formula	system	functional	remark	result
freestanding HfO2 membrane with (-111) faces and 5 cation layers, derived from the monoclinic P21/c polymorph	in-plane lattice relaxed, with areas as cut, bare	r²SCAN+rVV10	not checked against measurements	effective coordination number (ECoN) of cation layer 1, counted from the surface (average of the two surfaces) 5.9; effective coordination number (ECoN) of cation layer 2, counted from the surface (average of the two surfaces) 6.8; effective coordination number (ECoN) of cation layer 3, counted from the surface (average of the two surfaces) 6.8
freestanding ZrO2 membrane with (111) faces and 8 cation layers, derived from the monoclinic P21/c polymorph	with 4 H2O taken up on each face per 49 Å² cell	r²SCAN+rVV10	not checked against measurements	effective coordination number (ECoN) of cation layer 1, counted from the surface (average of the two surfaces) 6.7; effective coordination number (ECoN) of cation layer 2, counted from the surface (average of the two surfaces) 6.7; effective coordination number (ECoN) of cation layer 3, counted from the surface (average of the two surfaces) 6.7; effective coordination number (ECoN) of cation layer 4, counted from the surface (average of the two surfaces) 6.7
freestanding (201)-oriented antipolar Pbca Hf0.5Zr0.5O2 thin film with a thickness of 5 cation layers	indexed on a 10.0 × 5.2 × 5.1 Å cell, Hf and Zr in alternate planes, bare	r²SCAN+rVV10	not checked against measurements; it may have no barrier to the lower form; only metastable	effective CN in cation plane 1, counted from the surface of higher vacuum energy 5.3; effective CN in cation plane 2, counted from the surface of higher vacuum energy 6.4; effective CN in cation plane 3, counted from the surface of higher vacuum energy 6.8; effective CN in cation plane 4, counted from the surface of higher vacuum energy 6.5; effective CN in cation plane 5, counted from the surface of higher vacuum energy 4.9